DFT results

Formula; Case; Method; Remark; Result
water-solvated [NbO(C₂H₃O₂)(OH)₂(H₂O)] complex; "octahedral, singlet, ligand bound by 2 carboxyl O; ligand, in any protonation state: acetate"; B3LYP-D4/C-PCM with 12 explicit outer waters; -; "average bond distance between Nb and the carboxyl O of the ligand 2.237 Å; Nb–oxo bond length (avg.) 1.750 Å; ⟨r(Nb–OOH)⟩ 1.902 Å; average Nb–OH₂ bond length 2.382 Å; number of hydrogen bonds donated to outer-sphere water molecules 4; H-bond count with outer waters (solute as acceptor) 6"
zinc-blende-type GaN alloyed with Zn and Zr at cation fractions of 16.7% and 16.7%, respectively; stress-free, one quasi-random Ga32Zn8Zr8N48 cell; HSE06 on r²SCAN+rVV10 geometries; not checked against measurements; "highest occupied level relative to that of the wurtzite phase, aligned at the anions -0.34 eV; CBM relative to wurtzite CBM (aligned at the anions) -0.08 eV"